{"formula": "Pd3Au2Zn4", "sg": "C2/m, no. 12", "xc": "r2SCAN meta-GGA", "resistivity times mean free path along worst axis [×10⁻¹⁶ Ω m²]": 13.2}
{"formula": "Pd2AsTe", "sg": "P2_1/c, no. 14", "xc": "r2SCAN meta-GGA", "resistivity times mean free path along worst axis [×10⁻¹⁶ Ω m²]": 30.7}